Simulation summary

According to transition-state theory on r²SCAN+rVV10, one He atom in densified non-crystalline SiO₂ (at the bottleneck of one simulation cell, within a ring of 6 Si and 6 O, centered 1.85 Å from the nearest atom of the unperturbed glass, shortest contact He···O 2.13 Å) (remark: not checked against measurements; the glass is a bond-switching model; uncertain by an order of magnitude or more; a real film may be far more permeable) has a common logarithm of that cell's permeation coefficient in mol/(m s Pa) for a dilute gas at 25 °C of -25.8, a common logarithm of that cell's permeation coefficient in mol/(m s Pa) for a dilute gas at 200 °C of -21.2, a common logarithm of that cell's permeation coefficient in mol/(m s Pa) for a dilute gas at 400 °C of -18.9 and a common logarithm of that cell's permeation coefficient in mol/(m s Pa) for a dilute gas at 900 °C of -16.6.